Computed values

HSE06+SOC gives n-type carriers in Ag2CdSiSe4 [I-42m, tetragonal] a maximum S²σ/τ at room temperature of 1.5 ×10¹⁰ W/(m K² s), a maximum S²σ/τ at 600 K of 4.1 ×10¹⁰ W/(m K² s) and a maximum S²σ/τ at 900 K of 7.4 ×10¹⁰ W/(m K² s).

r²SCAN+rVV10 and r²SCAN predicts that ZnAl2TeSe3 [P1, triclinic] (remark: signs depend on the cell's orientation) has a piezoelectric coefficient e31 of 0.00 C m⁻², a piezoelectric coefficient e32 of 0.00 C m⁻², a piezoelectric coefficient e33 of -0.01 C m⁻², a piezoelectric coefficient e34 of -0.01 C m⁻², a piezoelectric coefficient e35 of -0.02 C m⁻² and a piezoelectric coefficient e36 of 0.10 C m⁻².

r²SCAN+rVV10 gives NiPt2Se6 [C2/m, monoclinic] (calculated at 600 K) a median phonon MFP for thermal transport of 57 nm, a v_median of heat-carrying phonons of 2.4 km/s and a median τph (heat carriers) of 20 ps.

r²SCAN+SOC gives holes in KLi2BO3 [Pnma] (remark: The holes are so heavy that they may hop rather than move in bands, which the calculation assumes) a thermopower at 900 K for a doping level of 1e+18 cm⁻³ of 835 uV/K, a thermopower at 900 K for a doping level of 1e+19 cm⁻³ of 636 uV/K, a thermopower at 900 K for a doping level of 1e+20 cm⁻³ of 438 uV/K and a thermopower at 900 K for a doping level of 1e+21 cm⁻³ of 236 uV/K.

r2SCAN meta-GGA gives K2IrCl5·H2O [Pnma, orthorhombic] a K RMS displacement per axis at 0 K of 0.072 Å, an Ir RMS displacement per axis at 0 K of 0.036 Å, an O RMS displacement per axis at 0 K of 0.070 Å, a H RMS displacement per axis at 0 K of 0.145 Å and a Cl RMS displacement per axis at 0 K of 0.063 Å.

HSE06+SOC predicts that Ag2In2SeS3 [C2, monoclinic] has a S (undoped, 900 K) of -550 uV/K.

r2SCAN meta-GGA gives KAlAs2O7 [P-1] (at 300 K) a κL of 2.1 W/m-K, an isotopically pure κph of 2.1 W/m-K, a κL at 100 nm grain size of 1.9 W/m-K, a phonon thermal diffusivity of 0.94 mm²/s, a volumetric heat capacity at constant volume of 2.20 MJ/(m³ K) and a heat-capacity-weighted anharmonic phonon linewidth as a percentage of frequency of 2.9.

r2SCAN meta-GGA gives ZnIn2TiO6 [R3, rhombohedral] (remark: signs depend on the cell's orientation) a SHG coefficient d11 of 5.24 pm/V, a SHG coefficient d33 of -2.87 pm/V, a SHG coefficient d31 of -2.72 pm/V and a SHG coefficient d22 of -2.10 pm/V.